Calculated properties

crystal	symmetry	theory	formation energy [eV/atom]
AsBeCa2P	Cmc2_1	HSE06	-1.0